First-principles data

gas-phase dissociation Sn(NHMe)(NEtMe)⁺ → Sn(NEtMe) + NHMe⁺ (rearranged) by ωB97M-V//ωB97X-D3(BJ) (remark: not checked against measurements) => dissociation energy at 0 K 1.69 eV
breakup of the free negative ion WF3Cl3⁻ into WF2Cl3 and F⁻ fragments by ωB97M-V//ωB97X-D3(BJ) (remark: not checked against measurements) => dissociation energy at 0 K 4.76 eV
unimolecular decomposition PtF2⁻ → F + PtF⁻ in vacuum by ωB97M-V//ωB97X-D3(BJ) (remark: not checked against measurements) => dissociation energy at 0 K 5.48 eV
the gas-phase dissociation SnCl3(NHtBu)⁻ → SnCl3 + NHtBu⁻ by ωB97M-V//ωB97X-D3(BJ) (remark: not checked against measurements) => dissociation energy at 0 K 4.07 eV
gas-phase dissociation InMeF2⁺ → InMeF + F⁺ by ωB97M-V//ωB97X-D3(BJ) (remark: not checked against measurements) => dissociation energy at 0 K 11.69 eV
the gas-phase dissociation ZrCl2⁻ → ZrCl + Cl⁻ by ωB97M-V//ωB97X-D3(BJ) (remark: not checked against measurements; a ground state's spin is unsure) => dissociation energy at 0 K 3.33 eV
gas-phase dissociation MeCpH⁺ → C6H7 (SMILES [CH2]C1=CC=CC1) + H⁺, parent molecule: 1-methylcyclopentadiene by ωB97M-V//ωB97X-D3(BJ) (remark: not checked against measurements) => dissociation energy at 0 K 9.08 eV
gas-phase dissociation MoCl(NCMe)2⁺ → MoCl(NCMe)⁺ + MeCN, NCMe: acetonitrile by ωB97M-V//ωB97X-D3(BJ) (remark: not checked against measurements) => dissociation energy at 0 K 2.00 eV
the gas-phase dissociation WCl5(NHMe2)⁺ → WCl5⁺ + HNMe2 by ωB97M-V//ωB97X-D3(BJ) (remark: not checked against measurements; far from the other functionals) => dissociation energy at 0 K 1.95 eV
gas-phase dissociation CoEt(CO)3⁺ → Co(CO)3 + C2H5⁺ by ωB97M-V//ωB97X-D3(BJ) (remark: not checked against measurements; the double hybrid and the other functionals disagree) => dissociation energy at 0 K 2.87 eV
the gas-phase dissociation Ga(SiMe3)Cl2⁺ → GaCl2 + SiMe3⁺ by ωB97M-V//ωB97X-D3(BJ) (remark: not checked against measurements) => dissociation energy at 0 K 0.43 eV
ReO2 + Cl⁺ dissociation channel of isolated ReO2Cl⁺ by ωB97M-V//ωB97X-D3(BJ) (remark: not checked against measurements) => dissociation energy at 0 K 7.84 eV
gas-phase dissociation InMe2(NSi2H6)⁻ → InMe2 + NSi2H6⁻ by ωB97M-V//ωB97X-D3(BJ) (remark: not checked against measurements) => dissociation energy at 0 K 1.57 eV
the gas-phase dissociation MoCp2F⁺ → MoCp2⁺ + F by ωB97M-V//ωB97X-D3(BJ) (remark: not checked against measurements) => dissociation energy at 0 K 4.25 eV
NH2 neutral loss (RhCl2(NH2)⁻ → RhCl2⁻, gas phase) by ωB97M-V//ωB97X-D3(BJ) (remark: not checked against measurements; unsure, as CCSD(T) disagrees) => dissociation energy at 0 K 1.85 eV
gas-phase dissociation Hf(MeCp)Me⁺ → HfMe + MeCp⁺ by ωB97M-V//ωB97X-D3(BJ) (remark: not checked against measurements; a ground state's spin is unsure) => dissociation energy at 0 K 6.34 eV
reaction ZrCl3(NCO)⁺(g) → ZrCl3⁺(g) + NCO(g) by ωB97M-V//ωB97X-D3(BJ) (remark: not checked against measurements) => dissociation energy at 0 K 1.90 eV
gas-phase dissociation AlCl2(dmae)⁺ → AlCl2 + dmae⁺ (rearranged), dmae: 2-dimethylaminoethoxo by ωB97M-V//ωB97X-D3(BJ) (remark: not checked against measurements) => dissociation energy at 0 K 1.73 eV
gas-phase dissociation Zn(OH)(dmap)⁻ → Zn(dmap) + OH⁻, dmap: 1-dimethylamino-2-propoxo by ωB97M-V//ωB97X-D3(BJ) (remark: not checked against measurements; the ion is at best metastable; a dipole-bound anion wouldn't show in this basis) => dissociation energy at 0 K 2.45 eV
gas-phase dissociation S(OH)(OEt)⁻ (rearranged) → S(OH)⁻ + OEt by ωB97M-V//ωB97X-D3(BJ) (remark: not checked against measurements; a structure keeps a stray imaginary mode) => dissociation energy at 0 K 2.29 eV
SiHBr2 + F⁺ dissociation channel of isolated SiHFBr2⁺ by ωB97M-V//ωB97X-D3(BJ) (remark: not checked against measurements) => dissociation energy at 0 K 13.38 eV
the gas-phase dissociation GeF(dmamp)⁻ (rearranged) → Ge(dmamp) + F⁻, dmamp: 1-dimethylamino-2-methyl-2-propoxo by ωB97M-V//ωB97X-D3(BJ) (remark: not checked against measurements; the ion is at best metastable; a dipole-bound anion wouldn't show in this basis) => dissociation energy at 0 K 2.26 eV
reaction Si(SiH3)3⁺(g) → Si(SiH3)2(g) + SiH3⁺(g) by ωB97M-V//ωB97X-D3(BJ) (remark: not checked against measurements) => dissociation energy at 0 K 3.39 eV
the gas-phase dissociation P(SiH3)⁺ (rearranged) → P⁺ + SiH3 by ωB97M-V//ωB97X-D3(BJ) (remark: not checked against measurements) => dissociation energy at 0 K 5.08 eV